Computed values

InAl5As6 [C2], Mg_In center, 1 in every 4 substituted by HSE => computed largest spacing between adjacent energy levels near the Fermi level 2.018 eV, computed highest occupied to lowest unoccupied eigenvalue gap 0.000 eV
IrCo5 [P-62m], (10-10) surface, thickness t = 3.8 Å by r²SCAN => D(E) averaged from about 0.2 eV below to about 0.2 eV above E_F 0.706 states/eV per atom, spin polarization around the Fermi energy -62.61 %, largest atomic spin magnetic moment 2.225 μB
Pd5Se4 [P21/c], (100) surface, thickness t = 12.9 Å by optB88-vdW (remark: doubtful: it includes the strain energy of another functional's geometry) => specific surface energy 1.06 J m-2
NbAu4, film, in (0001) orientation,, parent-cubic {111} orientation, with a thickness of about 12 Å by PBEsol+SOC => D(E) averaged from about 0.2 eV below to about 0.2 eV above E_F 0.517 states/eV per atom
BaMgAg2V2O8 [P-3], Sn_V center, 1 in every 6 substituted by r²SCAN => total spin magnetic moment of the cell 1 μB, largest atomic spin magnetic moment 0.271 μB
NbVMnSe4 [P1], As_Se center (next to 1 Mn, 1 Nb and 2 V), 1 in every 16 substituted by GGA-PBEsol => D(E) averaged from about 0.4 eV below to about 0.4 eV above E_F 0.589 states/eV per atom, spin polarization around the Fermi energy -2.32 %, total spin magnetic moment of the cell 0.629 μB, largest atomic spin magnetic moment 3.592 μB
TaMoAs2 [P-3m1], (10-10) surface, thickness t = 5.7 Å by HSE (remark: doubtful: it includes the strain energy of another functional's geometry) => specific surface energy 1.31 J m-2
Mg2Zn3S3O2 [P1] by MACE-MPA-0+D3(BJ) (machine-learned potential) => isotropic aggregate V_S 2.699 km/s, Debye temperature from elastic constants 354.8 K